When a (10-1)-oriented surface of Ni<sub>2</sub>Co<sub>3</sub>O<sub>8</sub> in C2/m, No. 12 is calculated with r2SCAN, the surface energy is 1.11 J/m².
We ran r2SCAN+rVV10 on a (110)-oriented surface of MoSi<sub>15</sub>F<sub>64</sub> in P-43m, No. 215 and found that its surface energy is 0.10 J/m².
When CsBiO<sub>2</sub> in C2/c, No. 15 is calculated with HSE06, the net moment is 0.00 μB per atom.
When CuCdF<sub>4</sub> in I4/mcm, No. 140 is calculated with r2SCAN, the elongation of the equilibrium shape is 1.4, the flatness of the equilibrium shape is 1, the share of the equilibrium shape on its main form of face is 46 %, the mean surface energy of the equilibrium shape is 0.62 J/m², the formation energy of a 5 nm particle is -2.114 eV per atom and the sphericity of the equilibrium shape is 0.91.
When the (013) surface of MnNiSi in Pnma is calculated with r2SCAN, the surface energy is 2.05 J/m².
We ran HSE06 on RuSbS in P21/c and found that its volume is 18.1 Å³ per atom.
When NaSbO3 (R-3) is measured, the band gap is 3.6 eV (ilmenite). When ilmenite NaSbO<sub>3</sub> is calculated with HSE06, the calculated least direct gap is 4.93 eV.
When the (0001) surface of rhombohedral Bi2Se3 in R-3m is calculated with band alignment in G0W0 (on r2SCAN's bands), the ionisation energy by G0W0 at the most stable face is 6.31 eV and the electron affinity by G0W0 is 5.40 eV.
We ran r2SCAN on a (10-11)-oriented surface of Sr<sub>3</sub>FeN<sub>3</sub> in P6<sub>3</sub>/m, No. 176 and found that its adsorption energy of NH2 by r2SCAN is -1.17 eV.
When Ca<sub>2</sub>Ga<sub>2</sub>O<sub>2</sub>Se<sub>3</sub> in Pbcn, No. 60 is calculated with the study of doping limits (r2SCAN, against HSE06's band edges), the p-type doping limit above the valence-band top is 0.84 eV.
We ran r2SCAN on a (01-12)-oriented surface of L11 PtCu and found that its adsorption energy of H by r2SCAN is -0.697 eV.
We ran r2SCAN on a (111)-oriented surface of Ag<sub>2</sub>CdSiTeS<sub>3</sub> in Cm, No. 8 and found that its surface energy is 0.33 J/m².